## trigonal ZrTe2(0001) contact on tetragonal BaTiO3(100)
r2SCAN+rVV10 with HSE06 band edges results
remark: this method failed a lab check: a barrier's change between two metals on one substrate
electron barrier: 2.63 eV
hole barrier: 0.65 eV